DFT results

Formula, Symmetry, Theory, Formation energy referenced to the P63mc phases of GaN and GaAs [meV atom⁻¹]
trigonal Ga8AsN7, "P3m1, No. 156", PET-OMat-S (machine-learned potential), 157.6